An O atom (bonded to 1 In, 1 Ga and 2 Zn at 1.90 to 2.15 Å) in amorphous InGaZnO4 (cooled at 3 K/ps) (defect-free, quenched sample 8) was studied in r2SCAN with semicore states (remark: such values missed their lab check; a learned potential made the glass), where its ¹⁷O quadrupolar coupling constant C_Q equals 3.01 MHz.